| Compound | Symmetry | Case | Method | Remark | γ_surf [J/m2] |
|---|---|---|---|---|---|
| marcasite-type iron diselenide (100) | #58 | 21.2 Å thick film | r2SCAN meta-GGA | - | 1.73 |
| ordered Sn0.5Ge0.5O2 (010) | #14 | 9.3 Å thick film | rigid-ion Morse (force field) | - | 2.09 |
| ordered Hf0.5Zr0.5N (11-20) | #187 | 7.8 Å thick film | DFT-LDA | - | 3.07 |
| CuAl2SiN4 (11-20) | #187 | 4.7 Å thick film | DFT (PBE) | doubtful: it includes the strain energy of another functional's geometry | 1.79 |
| CaZn2As2 (11-20) | #164 | 8.4 Å thick film | DFT (PBE) | - | 0.60 |
| CoAuAgGa | P4mm | (110) surface, 4.1 Å film | PET-OMat-S (machine-learned potential) | - | 0.92 |
| zinc blende indium nitride (110) | - | 5.3 Å thick film | revPBE+D3(BJ) | doubtful: it includes the strain energy of another functional's geometry | 1.80 |
| IrPt | Pmmn | (010) surface, 5.8 Å film | MACE-MPA-0 (machine-learned potential) | - | 2.34 |
| Sb4Se3Te3 | C2/m | (010) surface, 6.2 Å film | DFT (PBE) | - | 0.38 |
| Li4AgCl5 (100) | #139 | 7.5 Å thick film | DFT (PBE) | - | 0.18 |
| LaSn2 (100) | #65 | 4.5 Å thick film | PET-OMAD-S (machine-learned potential) | - | 0.70 |
| CoNiSi2 (010) | #31 | 5.2 Å thick film | DFT (PBEsol) | doubtful: it includes the strain energy of another functional's geometry | 2.83 |
| GaAlNP | R3m | (11-20) surface, 3.5 Å film | DFT (PBE) | - | 0.39 |
| Ga2AlP3 (100) | #44 | 11.7 Å thick film | DFT (PBE) | - | 0.81 |
| NbMoAs2 (010) | #11 | 6.9 Å thick film | PW91 | doubtful: it includes the strain energy of another functional's geometry | 1.56 |
| HfTi | Cm | (010) surface, 4.6 Å film | DFT (PBEsol) | - | 1.98 |